Calculated properties

Cu in Fm-3m, #225, (111) cleavage with Sn replacing Cu atoms at the fracture plane, 4.52 Sn per nm² or 1 per 4 primitive cells of the plane, neutral cell, cut between atomic planes 2.06 Å apart / r²SCAN (remark: this method missed its lab check) / segregation energy per Sn atom from the bulk to the relaxed fracture surface (negative for an embrittler) -1.62 eV / relative change in relaxed W_sep vs. the pure crystal -37.4 %
Co in P63/mmc, cleavage through a sheet of Sn on Co sites in the (0001) plane, 4.78 Sn per nm² or 1 per 4 primitive cells of the plane, neutral cell, cut between atomic planes 1.98 Å apart / RPBE on rescaled PBEsol geometries (remark: the same calculation in PBEsol missed its lab check) / segregation energy per Sn atom from the bulk to the relaxed fracture surface (negative for an embrittler) -2.09 eV / relative change in relaxed W_sep vs. the pure crystal -40.1 %